First-principles data

trigonal SbS (space group P-3m1), +2.25% shear deformation between [11-20] and [0001] by vdW-DF3-opt1 => min. optical phonon freq. at Γ (imag. as negative) 18.37 cm^-1
tetragonal NbWRu6Si4 (space group I4/mmm), at 6 GPa by HSE => atomic volume 12.8 Å³ per atom
BaCd4La (space group F-43m), on the lattice of BaMg4La by GGA-PBEsol => density of electronic states g(E) within roughly 0.2 eV on either side of the Fermi level 0.794 states/eV per atom, orientationally averaged unscreened plasma frequency 3.706 eV, direction-averaged ρλ 17.51 10⁻¹⁶ Ω m²
trigonal NbRuC (space group P3m1) by BEEF-vdW => density of electronic states g(E) within roughly 0.2 eV on either side of the Fermi level 0.791 states/eV per atom, average vF 3.679 10⁵ m/s, orientationally averaged unscreened plasma frequency 4.942 eV, basal-plane Drude plasma energy ħω_p 4.492 eV, bare c-axis plasma frequency ωp,c 5.737 eV, direction-averaged ρλ 8.104 10⁻¹⁶ Ω m²
tetragonal GeS2 (space group I-42d), biaxially strained by +1.2% in the (110) plane by HISS => calculated Eg (direct) 4.569 eV, E_strained − E_unstrained 1.068 meV atom⁻¹, direction-averaged in-plane stress σip (positive for tension) 0.593 GPa
trigonal Sc2Zr3N4 (space group P-3m1) by PET-OMAD-S (machine-learned potential) => atomic volume 12.8 Å³ per atom
orthorhombic Cu2GeSe3 (space group Imm2), biaxially strained by +0.5% in the (010) plane by HSE12s (remark: doubtful) => calculated energy band gap 0.30 eV; vs experimental value: unstrained Cu2GeSe3 (Imm2): band gap = 0.8 eV (thermal gap)
rhombohedral Sn5STe4 (space group R-3m), same cell size and shape as Pb5STe4 by r²SCAN => average nearest-neighbor distance 3.189 Å, mean Sn-site bond distance (CN = 6) 3.212 Å
orthorhombic Ta2NbCN2 (space group Ama2), same cell size and shape as Ta2VCN2 by r²SCAN => average nearest-neighbor distance 2.054 Å, mean Nb-site bond distance (CN = 6) 2.134 Å
tetragonal SnSi7 (space group P-4m2), biaxially strained by -1% in the (001) plane by PET-MAD-S 1.6 (machine-learned potential) => atomic volume 21.5 Å³ per atom
Hf3ZrCN3 (space group Pm-3m), -0.8% biaxial strain in the (110) plane by PET-OMat-S (machine-learned potential) (remark: without LO-TO splitting) => top zone-centre optical mode 582 cm^-1
monoclinic Cs3Ag2AuCl6 (space group C2/m) by r²SCAN => average ε∞ 2.123, n∞ (orientational average) 1.457